Calculated properties

Within PET-OMat-S (machine-learned potential), B1 Si1 Sn1 Ti6 [P-6] is found to have a bulk elastic modulus of 131 GPa.
brannerite-type ZnV2O6 [C2/m] (-1.6% biaxial strain in the (001) plane) was studied in r²SCAN, where its strain energy equals 3.894 meV atom⁻¹ and its mean in-plane stress (negative in compression) equals -3.314 GPa.
Within GGA-PBEsol, ordered Ba0.5Ca0.5HfO3 [P4/mmm] (remark: without LO-TO splitting) is found to have a top zone-centre optical mode of 830 cm^-1.
La2Ti2O7 pyrochlore (+0.5% uniaxial strain parallel to [110]) was studied in r²SCAN, where its crystal density equals 5.673 g cm⁻³, its mean nearest-neighbour distance equals 2.065 Å, its shortest bond length from Ti to its first coordination sphere equals 1.990 Å, its maximum first-shell bond length around titanium equals 2.001 Å and its average lateral strain equals -0.140 %. In experiments on unstrained La2Ti2O7 (P21), the density is 5.6 g/cm³.